r2SCAN+rVV10 predicts that neutral v<sub>La</sub> in LaScNi<sub>4</sub> (space group No. 216) (periodic cell with 24 atoms) has a DOS within ~0.4 eV of E<sub>F</sub> of 0.780 states/eV per atom. PBEsol+SOC predicts that Mn<sub>Cu</sub> in CuBC<sub>4</sub>N<sub>4</sub> (space group No. 215) (1/4 substitution) has a total magnetic moment per cell of 3.999 μB, a largest local magnetic moment (spin contribution) of 3.458 μB and a maximum absolute site-resolved orbital moment m<sub>orb</sub> of 0.025 μB. SCAN0 predicts that In12Ga3SiN14 (space group I-4) (remark: doubtful) has a theoretical widest band gap in the vicinity of the Fermi level of 1.010 eV and a theoretical gap between the highest occupied and lowest unoccupied levels of 1.010 eV. DFT-r2SCAN predicts that a neutral Rh vacancy in RhNiZn2 (space group Fm-3m) (32-atom cell, from the pure elements) has a formation energy of 1.06 eV. HISS gives the (11-20) face of La<sub>2</sub>CoSi (space group No. 160) (slab thickness = 10.1 Å) a DOS within ~0.2 eV of E<sub>F</sub> of 0.427 states/eV per atom. PET-OMat-S+D3(BJ) (machine-learned potential) predicts that Sn<sub>Ga</sub> (site 4 of 4) in In<sub>2</sub>Ga<sub>4</sub>P<sub>5</sub>Sb (space group No. 8) (1/12 substitution) has a substitutional energy of 0.90 eV. optB88-vdW gives a neutral V vacancy (site 4 of 5) in V11Ir (space group C2/m) (24-atom cell) a DOS within ~0.4 eV of E<sub>F</sub> of 1.296 states/eV per atom. rev-vdW-DF2 gives a (110) film of Ti3WIr2 (about 9 Å thick ({110} on the underlying cubic axes)) a workfunction of 4.64 eV. DFT (LDA) predicts that neutral H<sub>i</sub> in Nb<sub>2</sub>Te (space group No. 129) (24-atom supercell, Te-rich conditions) (remark: doubtful: it includes the strain energy of another functional's geometry) has a formation energy of -0.54 eV. LC-ωPBE predicts that Pb7Se4Te3 (space group Cm) has a theoretical widest band gap in the vicinity of the Fermi level of 4.429 eV and a theoretical gap between the highest occupied and lowest unoccupied levels of 4.429 eV. vdW-DF-cx gives TiZrTaSe<sub>6</sub> (space group No. 146) a DOS within ~0.2 eV of E<sub>F</sub> of 0.437 states/eV per atom. DFT-PBEsol predicts that Ca2Pd6Ga (space group C2/m) has a lowest zone-centre optic mode frequency (negative when imaginary) of 64.47 cm-1. DFT-HSE06 gives the (010) face of Sc<sub>3</sub>Cu (space group No. 62) (slab thickness = 8.7 Å) a theoretical VBM–CBM gap of 0.00 eV. PET-OMAD-S (machine-learned potential) predicts that the (010) surface of Ga3AlN2As2 (space group Cm) (7.1 Å film) has a surface energy of 0.12 J/m2. DFT-HSE06 predicts that Te<sub>Sb</sub> in CsSnSb (space group No. 156) (1/9 substitution) (remark: doubtful) has a total magnetic moment per cell of 0.500 μB and a largest local magnetic moment (spin contribution) of 0.040 μB. HSEsol predicts that rhombohedral Ba<sub>2</sub>BiSbO<sub>6</sub> has a theoretical widest band gap in the vicinity of the Fermi level of 2.788 eV and a theoretical gap between the highest occupied and lowest unoccupied levels of 2.788 eV.